Computed values

A surface Al atom (bonded to 5 O, and to N of the adsorbate; 1.8 Å below the adsorbate-free surface's top heavy atom) beside intact adsorbed SiH(NMe2)3 on non-crystalline Al2O3 carrying 7.2 OH per nm² of surface (0.90 nm⁻² coverage) was studied in r2SCAN on r2SCAN+rVV10 geometries (remark: one small patch, and a learned potential made the glass; the surface is metastable, as it has a lower form), where its ground-state q_Bader(Al) equals 2.51 e and its Bader charge on core-ionised Al, counting the hole's positive charge equals 2.89 e.
Within DFT (PBEsol), N at 3.4 atoms per nm² sandwiched by CsCl-type NiAl(110) on either side (stacking from bottom to top, close-packed rows parallel) (remark: the same calculation in r2SCAN missed its lab check; an idealized interface) is found to have a smallest work of separation among the possible fracture planes of 3.00 J/m².
Within r2SCAN + Landauer transport, the Σ43 (335)[1-10] symmetric tilt grain boundary in fluorite NiSi2 (remark: this method missed its lab check on pure metals' clean boundaries) is found to have an areal resistance of 3.60 fΩ m², a mean electron reflectance of 67.0 % and a specific Landauer conductance (per unit area) of 0.1859 ×10¹⁵ S/m².
Within HSE06 on r2SCAN geometries, a Zn atom (bonded to 4 O; 2.91 Å from the defect) at interstitial H (charge -1; as H on metal; nearest metals In at 2.1 Å, In at 2.2 Å, In at 2.2 Å, In at 2.9 Å and Zn at 2.9 Å) in non-crystalline In–Ga–Zn oxide with [In]:[Ga]:[Zn] = 5:1:6 (remark: such values missed their lab check; a learned potential made the glass; usually not the lowest form at this charge) is found to have an electric quadrupole interaction constant C_Q(⁶⁷Zn) of 14.0 MHz.
Within r2SCAN meta-GGA, wurtzite AlN with 16.7% Sc on the cation sublattice (uniform switching path through layered-hexagonal, (0001) film, ε_biax = -2%, one quasirandom Al40Sc8N48 cell) (remark: the same calculation in r2SCAN+rVV10 missed its lab check; real films switch at far lower fields) is found to have an intrinsic Ec from the steepest slope of the path (forward) of 39.3 MV/cm and an intrinsic coercive field from max. dE/dP along the path, backward switching of 39.4 MV/cm.
Within harmonic transition-state theory on r2SCAN+rVV10//rev-vdW-DF2, the reaction NH* + O* → OH* + N* on Al/Ir-terminated IrAl(110) (remark: the same calculation in rev-vdW-DF2 missed its lab check on barriers) is found to have a base-10 logarithm of the per-site forward rate constant in s⁻¹ at 200 °C and unit coverages of -4.4, a base-10 logarithm of the per-site forward rate constant in s⁻¹ at 300 °C and unit coverages of -1.4, a base-10 logarithm of the per-site forward rate constant in s⁻¹ at 400 °C and unit coverages of 0.8 and a log10 of the backward rate constant in site⁻¹ s⁻¹ at 300 °C and unit coverages of 4.7.
Within PBEsol on r2SCAN geometries, Ta-site Na in amorphous Ru50Ta50 (mean value over the sites sampled) (remark: the same calculation in r2SCAN missed its lab check; a learned potential made the glass; some hops differ from the host atom's; only 1 site gave a value; sites were chosen for an easy hop of the host's atom) is found to have a difference in vacancy-mediated diffusion activation energy from Ta self-diffusion, taken as barrier difference less vacancy binding energy of -0.95 eV.
H diffusion in fcc Ag (bulk) was studied in DFT (PBEsol) (remark: the same calculation in r2SCAN missed its lab check), where its migration barrier of the interstitial H equals 0.25 eV.
An O atom (neighbours Zn at 1.96 Å (which has 4 O), In at 2.03 Å (5 O), In at 2.13 Å (5 O); 2.53 Å from the defect) at an O vacancy (charge +2; the missing O was bonded to 4 In; nearest metals In at 2.1 Å, In at 2.3 Å, In at 2.6 Å, In at 2.7 Å and Zn at 3.0 Å) in a-InZnO (In:Zn = 1:1) (smeared by 1 eV, energy axis anchored to the peak position measured for ZnO) was studied in r2SCAN with half a core hole (remark: not checked against measurements; a learned potential made the glass; includes a lasting rearrangement of the glass), where its O K-edge XAS peak cross-section (1st of 5 peaks) equals 0.71 Mb, its O K-edge XANES peak height (absolute cross section, 2nd of 5 peaks) equals 0.97 Mb, its O K-edge NEXAFS cross section at the 3rd of 5 maxima equals 0.67 Mb, its oxygen K-edge X-ray absorption cross section at peak 4 of 5 equals 0.59 Mb and its oxygen K-edge X-ray absorption cross section at peak 5 of 5 equals 0.40 Mb.
Within DFT-LDA, tetragonal (P42/nmc) HfO2 co-doped with 6.25 at.% Al and 6.25 at.% Nb (cation basis) (relaxed lattice parameters and positions (zero stress), one Hf28Al2Nb2O64 SQS, no configurational averaging) (remark: the same calculation in r2SCAN+rVV10 missed its lab check; the tetragonal cell is distorted, and is tetragonal only on average) is found to have an energy relative to the polar orthorhombic Pca2_1 phase of 29.0 meV per formula unit.
Within LAK with a full core hole on r2SCAN geometries, an O atom (neighbours Zn at 1.96 Å (which has 4 O), In at 2.05 Å (4 O), In at 2.14 Å (5 O); 2.45 Å from the defect) at an O vacancy (charge +2; the missing O was bonded to 2 In and 1 Ga; nearest metals In at 2.2 Å, Ga at 2.5 Å, In at 2.5 Å, Zn at 3.4 Å and In at 3.9 Å) in non-crystalline In–Ga–Zn oxide with [In]:[Ga]:[Zn] = 1:1:2 (remark: such values missed their lab check; a learned potential made the glass; includes a lasting rearrangement of the glass) is found to have a chemical shift of the O K absorption edge onset vs. the same atom with the defect absent of -0.17 eV and a centre-of-gravity shift of the O K-edge absorption spectrum with respect to the same atom in the defect-free cell of -0.24 eV.
Within PBEsol (partly with r2SCAN force constants) + T-matrix and Boltzmann transport, a tantalum atom occupying an aluminum lattice site in zinc-blende AlP (defect conc. 1E20/cm³, zero charge, 2 unpaired e⁻) (remark: the same calculation in r2SCAN missed its lab check; leaves out scattering by the defect's spin or reorientation) is found to have a κL (300 K, defect mass perturbation only) of 34.0 W/m-K and a κ_lat at 300 K with the defect modeled as a pure force-constant perturbation of 61.5 W/m-K.
the reaction C2H5* + O* → C2H4* + OH* on the Ru(0001) surface was studied in rev-vdW-DF2 (remark: this method missed its lab check), where its barrier height from the separately adsorbed reactants equals 1.20 eV.
Within r2SCAN meta-GGA, a Zn atom (bonded to 4 O; 2.69 Å from the defect) at an O vacancy (charge 0; the missing O was bonded to 1 Ga and 3 Zn; nearest metals Ga at 1.5 Å, Zn at 1.5 Å, Zn at 2.6 Å, Zn at 2.7 Å and Ga at 3.6 Å) in amorphous InGaZnO4 (remark: not checked against measurements; a learned potential made the glass; with the core hole its sign may differ) is found to have a Zn 1s BE shift (initial state only) vs. mean Zn BE of the defect-free film of 0.52 eV and an initial-state contribution to the Zn 1s binding energy shift, referenced to the same atom with no defect present of 0.01 eV.
Within HSE06 ΔSCF, a Si atom (bonded to 4 O at 1.59 to 1.81 Å; 3.1 Å from the defect's centre; 5.0 Å into the amorphous SiO2 from the interface) at a Si dangling bond (backed by three O) (charge +1; 4.0 Å into the amorphous SiO2 from the interface) in a stack of SiO2 on (110) silicon (remark: atoms' shifts narrowly missed their lab check; one small model of the interface; atoms move off their sites; the frozen core made Si's shifts 12% too large in test molecules) is found to have a Si 2p core-level shift (CLS) referenced to the same atom in the defect-free cell of 1.48 eV.
bond scission in a free Hf(NCO) molecule yielding Hf and NCO was studied in CCSD(T)//ωB97X-D3(BJ) (remark: not checked against measurements; an atom's spin-orbit lowering may be too small), where its bond dissociation energy at 0 K equals 5.32 eV.
Within r2SCAN on r2SCAN+rVV10 geometries, a Si atom (bonded to 2 H, and to 3 Mo of the surface) of intact adsorbed Si2H6 on Mo(110)-(2×1) with 0.5 ML of O in threefold hollow sites (0.89 nm⁻² coverage) (remark: partly dissociated, with a bond stretched by over 18%) is found to have a ground-state q_Bader(Si) of 1.53 e, a Bader charge on core-ionised Si, counting the hole's positive charge of 0.62 e and a number of electrons gained by the adsorbate on core-hole formation from Bader analysis, which overestimates the charge transfer of 1.23.
Within RPBE, Mo substituting for Si at the coincidence interface of tetragonal MoSi2(110) with β-Si3N4(0001) (single antisite per 0.53 nm², domain-matched 3:1 in surface cells, rotated 29.9°, residual strain of 3.1% and 2.8% in the Si3N4) (remark: the same calculation in r2SCAN missed its lab check; an idealized interface, with no sites tried inside the Si3N4; the fracture surfaces are metastable; includes a transfer of charge that parted faces wouldn't have) is found to have a Rice–Wang ΔW_sep per antisite atom (Si3N4 fracture surface, < 0 embrittling) of 2.35 eV.
the gas-phase ion-pair formation e⁻ + PhNMe2 → C8H10N⁺ (SMILES [CH2]N(C)c1ccccc1) + H⁻ + e⁻ (parent molecule: N,N-dimethylaniline) was studied in r2SCAN-D4//ωB97X-D3(BJ) (remark: not checked against measurements), where its thermochemical reaction threshold ΔE(0 K) equals 8.73 eV.
An O atom (bonded to 2 In and 1 Zn; to 3 In and 1 Zn without the defect; 1.92 Å from the defect) at an O vacancy (charge +2; the missing O was bonded to 3 In and 1 Zn; nearest metals In at 2.1 Å, In at 2.4 Å, Zn at 2.5 Å, In at 2.8 Å and Zn at 3.1 Å) in amorphous In-Ga-Zn oxide (In:Ga:Zn = 2:1:1) was studied in r2SCAN meta-GGA (remark: such values missed their lab check; a learned potential made the glass; includes a lasting rearrangement of the glass), where its oxygen-17 quadrupolar coupling C_Q equals 4.47 MHz and its EFG asymmetry parameter η equals 0.18.
the surface reaction TaNF(ads) → TaF(ads) + N(ads) on ε-TaN(10-11) with N termination was studied in rev-vdW-DF2 (remark: this method puts whole depositions too far uphill), where its reaction energy for separately adsorbed reactants and products equals 0.96 eV.
F interstitial in amorphous Ga2O3 (site-averaged, EF at the CBM, relative to ½F2) was studied in HISS (remark: a learned potential made the glass; not checked against measurements), where its E^f (q = -1) equals -4.29 eV.
A nitrogen vacancy in beta-Si3N4 (charge -2, spin 1/2, on the N site with 3 Si at a mean 1.74 Å, about Cs symmetry, nucleus: Si with 3 N at 1.79 to 1.82 Å and 1 Si at 2.47 Å, 2.47 Å from the atom with the most spin, mean of 2 alike) was studied in HSE06 hybrid DFT (remark: the isotropic part lacks core polarization), where its Si-29 contact hyperfine constant equals -82.3 MHz and its anisotropic ²⁹Si hyperfine constant b (A∥ = a + 2b) equals -15.8 MHz.
an individual rhodium atom adsorbed on Si(110) whose outermost atoms are each terminated by one hydrogen atom (including reactive configurations with the surface) was studied in HSE06+D3(BJ)//r2SCAN+rVV10 (remark: the same calculation in r2SCAN+rVV10 missed its lab check; it reacts with the surface, and a lower structure may well be missing), where its adatom binding energy Eb, free-atom reference (positive = bound) equals 3.90 eV.
the gas-phase dissociation tBuNH2 → (CH3)2CNH2 + CH3 (parent molecule: tert-butylamine) was studied in CCSD(T)//ωB97X-D3(BJ) (remark: not checked against measurements), where its bond dissociation energy at 0 K equals 3.50 eV.
Ti(N(CH3)2)2(NH3)Cl2 adsorbed on N/Ti-terminated TiN(100) was studied in rev-vdW-DF2, where its shortest adsorbate-to-substrate Ti–N bond distance equals 2.02 angstrom, its shortest titanium-titanium bond from adsorbate to surface equals 2.98 angstrom, its shortest adsorbate-to-substrate N–Ti bond distance equals 2.20 angstrom, its shortest adsorbate-to-substrate Cl–Ti bond distance equals 2.51 angstrom, its length of the longest Ti-N bond within the adsorbed species equals 2.30 angstrom and its length of the C–N bond in the adsorbed state equals 1.47 angstrom.
a free-standing (210) film of 14 cation layers cut from rock salt (Fm-3m) MgO (bare) was studied in r2SCAN+rVV10 (remark: this method missed its lab check), where its bulk-referenced out-of-plane strain between cation planes 1 and 2 (labeled from the surface, two-face average) equals 2.1 %, its bulk-referenced out-of-plane strain between cation planes 2 and 3 (labeled from the surface, two-face average) equals -21.9 %, its bulk-referenced out-of-plane strain between cation planes 3 and 4 (labeled from the surface, two-face average) equals 15.7 %, its bulk-referenced out-of-plane strain between cation planes 4 and 5 (labeled from the surface, two-face average) equals -3.0 %, its bulk-referenced out-of-plane strain between cation planes 5 and 6 (labeled from the surface, two-face average) equals -0.6 % and its bulk-referenced out-of-plane strain between cation planes 6 and 7 (labeled from the surface, two-face average) equals 0.4 %.
the Si–N scission reaction between F⁻ and a water-solvated silicon nitride cluster (Si(NHSiH3)(OH)2-NHSiH3) (3 additional explicit water molecules, 1 M etchant, associative mechanism) was studied in r2SCAN-D4/SMD//B3LYP-D4 (remark: this method missed its lab check; in ωB97M-V/SMD it lies below a neighboring minimum, so is no barrier from that side), where its relative Gibbs energy of TS2 (hydrogen transfer, 25 °C, separated reactants as zero) equals 42.7 kJ/mol.
Within one-shot HSE06 on r2SCAN+rVV10 orbitals and geometries, a substrate-free ZrO2 film 6 cation layers thick, cut parallel to the (101) plane of the tetragonal P42/nmc crystal (orientation referred to a 3.6 Å × 3.6 Å × 5.2 Å cell, uncovered faces, each 45 Å² cell containing 2 Y in place of central-layer Zr plus 1 O vacancy) (remark: not checked against measurements; the doped film is only metastable) is found to have a dissolution energy of bixbyite Y2O3 with displaced host cations forming monoclinic ZrO2 of -0.179 eV per Y.
Ta-doped SnO2 (P42/mnm, 6.25% of Sn sites substituted, 1.7×10²¹ cm⁻³) (non-SOC calculation, ordered array of neutral impurities, host at its undoped r2SCAN lattice constants) was studied in HSE06 on r2SCAN geometries (remark: not checked against measurements), where its mean energy of the second-lowest Ta d level in the conduction band (above the valence band edge) equals 5.69 eV, its bottom of the second-lowest Ta d level in the conduction band (above the valence band edge) equals 5.42 eV, its top of the second-lowest Ta d level in the conduction band (above the valence band edge) equals 5.85 eV, its filling of the second-lowest Ta d level in the conduction band equals 0.0 % and its share on Ta of the second-lowest Ta d level in the conduction band equals 67 %.
Within r2SCAN-D4//ωB97X-D3(BJ), the gas-phase dissociative electron attachment e⁻ + Ge(CH2Ph)Cl3 → GeCl3 + CH2Ph⁻ (remark: not checked against measurements) is found to have a thermochemical reaction threshold ΔE(0 K) of 1.74 eV.
Within r2SCAN+rVV10//rev-vdW-DF2, CHNH adsorbed at the Si-terminated (011) face of MnP-structured RhSi, with axes b < a < c (remark: the same calculation in rev-vdW-DF2 missed its lab check) is found to have an E_f [CH4(g)/NH3(g)/H2(g) reference] of 1.43 eV.